First-principles data

PBE0-D3(BJ) run on gaseous InF3(SMe2) finished: shortest In-F distance, centre to ligand = 1.950 Å, longest center-to-ligand In-F distance = 1.964 Å, d_In-S (central atom-ligand bond) = 2.594 Å, q(In) of the central atom, IAO = 1.50 e, central-atom In charge from Bader charge analysis = 1.98 e
PBE0-D3(BJ) run on gaseous InF2(OH) finished: shortest In-F distance, centre to ligand = 1.923 Å, longest center-to-ligand In-F distance = 1.935 Å, d_In-O (central atom-ligand bond) = 1.956 Å, q(In) of the central atom, IAO = 1.62 e, central-atom In charge from Bader charge analysis = 1.99 e